Calculated properties

| Formula | System | Method | Remark | net spin magnetic moment in charge state +1 [μ_B] | Nearest-neighbour distance of the B atom (B–C), q = +1 [Å] | Intrinsic atomic orbital charge, B atom, q = +1 [e] | Largest local magnetic moment by Hirshfeld analysis, on Si, charge state +1 [μ_B] |
|---|---|---|---|---|---|---|---|
| C dangling bond (backed by three Si, a C adatom over a second-layer C) with B in place of the C near the interface of SiO2 on the polar faces of 4H-SiC | 0.4 Å into a-SiO2 from interface 1 (a-SiO2 on Si-face (0001) 4H-SiC) | HSE06 | one site in one model | 1 | 1.669 | -0.47 | 0.26 |